According to r2SCAN+rVV10, a substrate-free ZrO2 film 6 cation layers thick, cut parallel to the (101) plane of the tetragonal P42/nmc crystal (indexed on a 3.6 × 3.6 × 5.2 Å cell, bare, doped with 1 N for O and 1 F for O per 45 Å² cell, dopants in the outermost cation layer) (remark: not checked against measurements) has a shortest d(N–F) of 4.30 Å and a mean change in the vectors of bonds distant from the dopant sites of 0.01 Å.